{"compound": "rhombohedral YOF", "system": "Br replacing O", "method": "r2SCAN", "remark": "this charge state isn't settled", "Bader charge of the Br atom (defect charge +1) [e]": -0.65, "Bader charge of the Br atom (defect charge -1) [e]": -0.68, "Bader charge of the Br atom (defect charge -2) [e]": -0.69, "Bader charge of the Br atom (defect charge -3) [e]": -0.70}
{"compound": "galena (PbS)", "space_group": "#225", "system": "Br replacing S", "method": "r2SCAN+rVV10", "Bader charge of the Br atom (defect charge +1) [e]": -0.64}
{"compound": "cubic Al4Sb3As", "space_group": "#215", "system": "Br replacing Sb, ordered alloy", "method": "r2SCAN+rVV10", "Bader charge of the Br atom (defect charge +2) [e]": -0.87, "Bader charge of the Br atom (defect charge 0) [e]": -0.92}